DFT results

PBEsol+D3 gives a neutral Te vacancy (next to 3 Au, 2 Ba and 1 La) in BaLaAuTe3 (P21/m) (24-atom cell, from the pure elements) (remark: doubtful: it includes the strain energy of another functional's geometry) a formation energy E_f of 2.01 eV. optB88-vdW predicts that a neutral Pt-site vacancy (site 4 of 4) in Pt4NiCuAl9 (P1) (45-atom cell, μ_i = μ_i(pure element)) (remark: doubtful: it includes the strain energy of another functional's geometry) has a formation energy E_f of 3.39 eV.